First-principles data

PET-MAD-S 1.6+D3(BJ) (machine-learned potential) gives AlYN2 (space group R-3m) an atomic volume of 11 Å³ per atom.
DFT (PBE) predicts that Sb substituting for Mn in MnS (space group R-3m) (1 in 14) has a theoretical width of the largest electronic gap close to EF of 0.562 eV and a theoretical gap between the highest occupied and lowest unoccupied levels of 0.000 eV.
DFT (PBEsol) gives Sb substituting for Mg in MgO (space group Fm-3m) (1 in 16) a cell parameter a of 4.301 Å, an average nearest-neighbor distance at the 6-coordinate dopant site of 2.315 Å and a per-atom volume change ΔV/V0 of 6.651 %.
MACE-MPA-0 (machine-learned potential) predicts that Al12MoWZr2 (space group Pmmm) has a Debye temperature from elastic constants of 536.4 K.
hybrid DFT (HSE06) predicts that the (001) surface of rock-salt PbTe (space group Fm-3m) (19.3 Å film) has a theoretical electronic band gap of 1.4 eV. As measured, bulk PbTe (rock salt, Fm-3m) has a band gap of 0.32 eV (300 K).
DFT (PBEsol) predicts that the (100) surface of rutile VO2 (space group P42/mnm) (11.5 Å film) has a DOS near EF (about ±0.2 eV) of 0.478 states/eV per atom, a spin polarisation in the vicinity of the Fermi level of 86.42 % and a largest local spin magnetic moment μ_spin of 1.239 μ_B.
PET-MAD-S 1.6+D3(BJ) (machine-learned potential) gives V_Se^{×} (site 1 of 3) in Mo4S3Se3Te2 (space group Pm) (24-atom cell, from the pure elements) a ΔEf of 2.6 eV.
DFT (PBE) gives the (001) facet of ZnMg2 (space group C2/c) (7.5 Å film) a ⟨dNN⟩ of 2.930 Å, an extent of the slab's atomic coordinates along the surface normal of 5.224 Å and a minimum atomic pair distance r_min of 2.907 Å.
SevenNet-l3i5 (machine-learned potential) gives a neutral Mo vacancy in TaMoSe4 (space group Cm) (36-atom cell, from the pure elements) (remark: doubtful: it includes the strain energy of another functional's geometry) a ΔEf of 3.8 eV.
DFT (PBEsol) predicts that Pb substituting for Sb (next to 4 Bi, 2 Sb and 6 Yb) in YbBiSb (space group Amm2) (1 in 12) (remark: doubtful) has a DOS near EF (about ±0.4 eV) of 0.367 states/eV per atom.
DFT (r2SCAN) gives Ga_Sb in geversite (platinum diantimonide) (1 in 32) a DOS near EF (about ±0.4 eV) of 0.198 states/eV per atom.
DFT (PBE) predicts that AlScIn2N4 (space group Cm) has a cell parameter a of 12.55 Å, a cell length b of 3.436 Å, a unit-cell parameter c of 6.013 Å, a volumetric mass density of 5.215 g/cm3, a ⟨dNN⟩ of 2.020 Å and a lattice angle β of the conventional cell of 118.5 degrees.
HSE06@PBE gives Ge2Sb4SeTe7 (space group Cm) (remark: doubtful: the step to a band edge, which was taken from another method's bands, may not hold here) a theoretical lowest direct bandgap of 0.369 eV.
PBE0@PBE gives alpha-quartz germanium oxide a theoretical width of the largest electronic gap close to EF of 5.819 eV and a theoretical gap between the highest occupied and lowest unoccupied levels of 5.819 eV. Experiment gives it a band gap of 6.6 eV (hexagonal, quartz type).
PBE+D3(BJ) gives the (100) facet of BiCuOTe (space group P4/nmm) (10.0 Å film) (remark: doubtful: it includes the strain energy of another functional's geometry) a surface formation energy of 0.7 J m⁻².
DFT (PBE) gives SnGe2Si (space group Cm) a mean Ge–neighbor distance (4 nearest neighbors) of 2.537 Å and a mean Sn–neighbor distance (4 nearest neighbors) of 2.649 Å.
DFT (PBEsol) gives the (10-10) facet of AgCoSb2 (space group P-3m1) (10.4 Å film) a DOS near EF (about ±0.2 eV) of 0.623 states/eV per atom.
PBE+D2 gives a sheet of SnGePCl (space group Pmn2_1) (1 layer) (remark: doubtful: it includes the strain energy of another functional's geometry) a formation energy from the elements of -0.3 eV atom⁻¹.
BLYP gives the (110) surface of Ni2CuZn3 (space group P4/mmm) (7.6 Å film) (remark: doubtful) a DOS near EF (about ±0.2 eV) of 0.358 states/eV per atom.
rev-vdW-DF2 gives W_Mo in Al5Mo (space group R-3c) (25% W) a DOS near EF (about ±0.4 eV) of 0.250 states/eV per atom.
DFT (PBEsol) predicts that Ni3CoHf2Si4 (space group Cm) has a cell parameter a of 10.29 Å, a cell length b of 3.706 Å, a unit-cell parameter c of 7.414 Å, a volumetric mass density of 8.871 g/cm3, a ⟨dNN⟩ of 2.354 Å and a lattice angle β of the conventional cell of 111.2 degrees.
r²SCAN+D3(BJ) gives a sheet of In4Ga2TeSe5 (space group Cm) (2 layers) a theoretical electronic band gap of 1.3 eV.
DFT (PBE) predicts that V_Si^{×} in MoZrSi (space group Fmmm) (24-atom cell, from the pure elements) has a ΔEf of 3.2 eV.
DFT (r2SCAN) gives the (110) facet of MoWN (space group I4_1md) (4.5 Å film) a DOS near EF (about ±0.2 eV) of 0.901 states/eV per atom.